## MnFeTi₂O₆ in P1
r2SCAN+U shifted to the HSE06 gap results
calculated optical absorption onset relative to Eg: 0.03 eV
photon energy at which the direct absorption coefficient reaches 10 μm⁻¹: 3.22 eV
linear absorption coefficient (direct transitions, 589 nm): 0.00 per μm
photovoltaic efficiency limit of a 0.5 μm film from direct optical transitions: 9.1 %

## TlHgIrF6 in P-31c
r2SCAN shifted to the HSE06 gap results
calculated optical absorption onset relative to Eg: 0.22 eV
photon energy at which the direct absorption coefficient reaches 10 μm⁻¹: 2.58 eV
linear absorption coefficient (direct transitions, 589 nm): 0.00 per μm
photovoltaic efficiency limit of a 0.5 μm film from direct optical transitions: 8.5 %

## C34H30O8 in P-1
r2SCAN+rVV10 shifted to the HSE06 gap results
calculated optical absorption onset relative to Eg: 0.00 eV
photon energy at which the direct absorption coefficient reaches 10 μm⁻¹: 2.90 eV
linear absorption coefficient (direct transitions, 589 nm): 0.00 per μm
photovoltaic efficiency limit of a 0.5 μm film from direct optical transitions: 5.8 %

## Tl₂ZnSnS₄ in I-42m
r2SCAN+rVV10 shifted to the HSE06 gap results
calculated optical absorption onset relative to Eg: 1.39 eV
photon energy at which the direct absorption coefficient reaches 10 μm⁻¹: 2.92 eV
linear absorption coefficient (direct transitions, 589 nm): 0.11 per μm
photovoltaic efficiency limit of a 0.5 μm film from direct optical transitions: 5.8 %

## BiOS in I4/mmm
r2SCAN+rVV10 shifted to the HSE06 gap results
calculated optical absorption onset relative to Eg: 0.89 eV
photon energy at which the direct absorption coefficient reaches 10 μm⁻¹: 2.19 eV
linear absorption coefficient (direct transitions, 589 nm): 8.0 per μm
photovoltaic efficiency limit of a 0.5 μm film from direct optical transitions: 10.8 %

## C₁₆H₁₂CdN₁₀O₆ in P-1
r2SCAN+rVV10 shifted to the HSE06 gap results
calculated optical absorption onset relative to Eg: 0.07 eV
photon energy at which the direct absorption coefficient reaches 10 μm⁻¹: 3.22 eV
linear absorption coefficient (direct transitions, 589 nm): 0.00 per μm
photovoltaic efficiency limit of a 0.5 μm film from direct optical transitions: 2.9 %

## BiCdInCl6 in P-31c
r2SCAN shifted to the HSE06 gap + spin-orbit coupling results
calculated optical absorption onset relative to Eg: 0.06 eV
photon energy at which the direct absorption coefficient reaches 10 μm⁻¹: 2.76 eV
linear absorption coefficient (direct transitions, 589 nm): 0.00 per μm
photovoltaic efficiency limit of a 0.5 μm film from direct optical transitions: 9.7 %

## K₂CdPb in Cmcm
r2SCAN shifted to the HSE06 gap results
calculated optical absorption onset relative to Eg: 0.25 eV
photon energy at which the direct absorption coefficient reaches 10 μm⁻¹: 1.34 eV
linear absorption coefficient (direct transitions, 589 nm): 78 per μm
photovoltaic efficiency limit of a 0.5 μm film from direct optical transitions: 1.7 %

## Ba₃SrPo₄ in Cmmm
r2SCAN shifted to the HSE06 gap + spin-orbit coupling results
calculated optical absorption onset relative to Eg: 0.55 eV
photon energy at which the direct absorption coefficient reaches 10 μm⁻¹: 2.29 eV
linear absorption coefficient (direct transitions, 589 nm): 6.2 per μm
photovoltaic efficiency limit of a 0.5 μm film from direct optical transitions: 17.4 %

## Rb₂AuHCl₆ in I4/mmm
r2SCAN+rVV10 shifted to the HSE06 gap results
calculated optical absorption onset relative to Eg: 0.22 eV
photon energy at which the direct absorption coefficient reaches 10 μm⁻¹: 3.15 eV
linear absorption coefficient (direct transitions, 589 nm): 0.00 per μm
photovoltaic efficiency limit of a 0.5 μm film from direct optical transitions: 6.3 %

## TlMnGe₂Cl₈ in P-1
r2SCAN+U+rVV10 shifted to the HSE06 gap results
calculated optical absorption onset relative to Eg: 0.05 eV
photon energy at which the direct absorption coefficient reaches 10 μm⁻¹: 4.11 eV
linear absorption coefficient (direct transitions, 589 nm): 2.2 per μm
photovoltaic efficiency limit of a 0.5 μm film from direct optical transitions: 23.9 %

## BaPbIn₂Br₆ in R3
r2SCAN shifted to the HSE06 gap + spin-orbit coupling results
calculated optical absorption onset relative to Eg: 0.10 eV
photon energy at which the direct absorption coefficient reaches 10 μm⁻¹: 3.09 eV
linear absorption coefficient (direct transitions, 589 nm): 0.00 per μm
photovoltaic efficiency limit of a 0.5 μm film from direct optical transitions: 10.4 %

## Cs2PbZn2Se4 in C2/m
r2SCAN+rVV10 shifted to the HSE06 gap results
calculated optical absorption onset relative to Eg: 0.65 eV
photon energy at which the direct absorption coefficient reaches 10 μm⁻¹: 3.44 eV
linear absorption coefficient (direct transitions, 589 nm): 0.00 per μm
photovoltaic efficiency limit of a 0.5 μm film from direct optical transitions: 6.8 %

## AgCrF₅ in C2/m
r2SCAN+U shifted to the HSE06 gap results
calculated optical absorption onset relative to Eg: 0.21 eV
photon energy at which the direct absorption coefficient reaches 10 μm⁻¹: 2.43 eV
linear absorption coefficient (direct transitions, 589 nm): 0.00 per μm
photovoltaic efficiency limit of a 0.5 μm film from direct optical transitions: 16.3 %

## Ba₈Bi₅F in I-4
r2SCAN shifted to the HSE06 gap + spin-orbit coupling results
calculated optical absorption onset relative to Eg: 0.27 eV
photon energy at which the direct absorption coefficient reaches 10 μm⁻¹: 1.45 eV
linear absorption coefficient (direct transitions, 589 nm): 30 per μm
photovoltaic efficiency limit of a 0.5 μm film from direct optical transitions: 11.8 %

## K₂NiAs₂ in Cmcm
r2SCAN+rVV10 shifted to the HSE06 gap results
calculated optical absorption onset relative to Eg: 0.53 eV
photon energy at which the direct absorption coefficient reaches 10 μm⁻¹: 2.12 eV
linear absorption coefficient (direct transitions, 589 nm): 7.1 per μm
photovoltaic efficiency limit of a 0.5 μm film from direct optical transitions: 18.4 %